DFT results

M-type LuTaO4 (space group C2/c, No. 15), Ta-site Pt (Pt_Ta), sublattice concentration 1/4; r2SCAN+rVV10; cell spin magnetic moment: 1 μB; largest local spin magnetic moment μ_spin: 0.398 μB
In5Ga3P4As4 (space group Cm, No. 8), Ga-site Ru (Ru_Ga) (site 2 of 3), sublattice concentration 1/6; HISS (remark: doubtful); cell spin magnetic moment: 0.500 μB; largest local spin magnetic moment μ_spin: 0.460 μB
Ag2BC11F10 (space group Cm), far pair; r2SCAN+D3(BJ) (remark: doubtful); cell spin magnetic moment: 0.000 μB
MnAl (space group Pm-3m, No. 221), Al-site Zn (Zn_Al), sublattice concentration 1/16; r2SCAN+rVV10 (remark: doubtful); cell spin magnetic moment: 51.62 μB
enargite-type Cu3PS4, S-site I (I_S) (site 2 of 3), 6.25% I-doped; r2SCAN+rVV10; cell spin magnetic moment: 1 μB; largest local spin magnetic moment μ_spin: 0.203 μB
CaWO4 (space group I41/a), Fe substituting for W, 12.5% Fe; r2SCAN+rVV10; cell spin magnetic moment: 2 μB; largest local spin magnetic moment μ_spin: 1.363 μB
SiC2N4 (space group Pn-3m, No. 224), C-site Co (Co_C), sublattice concentration 1/16; N12; cell spin magnetic moment: 1 μB; largest local spin magnetic moment μ_spin: 0.887 μB
MnPS3 (space group C2/m, No. 12), Mn-site Co (Co_Mn), sublattice concentration 1/6; LDA; cell spin magnetic moment: 2.001 μB; largest local spin magnetic moment μ_spin: 4.069 μB
YCuMnTe3 (space group Cmcm, No. 63), Mn-site Fe (Fe_Mn), sublattice concentration 1/6; HSE06; cell spin magnetic moment: 29 μB; largest local spin magnetic moment μ_spin: 4.517 μB
CoNi2Ga6 (space group P-3m1, No. 164), Ni-site Fe (Fe_Ni), sublattice concentration 1/8; GGA-PBEsol (remark: doubtful); cell spin magnetic moment: 1.023 μB
WO3 (space group Pbcn, No. 60), W-site Ti (Ti_W), sublattice concentration 1/8; r²SCAN (remark: doubtful: the k-mesh, or the interpolation on it, may be too coarse); cell spin magnetic moment: 2 μB; largest local spin magnetic moment μ_spin: 0.318 μB
Mg5Ni3O8 (space group R-3m, No. 166), neutral missing O atom (v_O) (next to 4 Mg and 2 Ni), 32-atom supercell; r²SCAN (remark: doubtful: the moment doesn't fit the electron count, so bands are partly filled on this k-mesh); cell spin magnetic moment: 10.88 μB; largest local spin magnetic moment μ_spin: 1.648 μB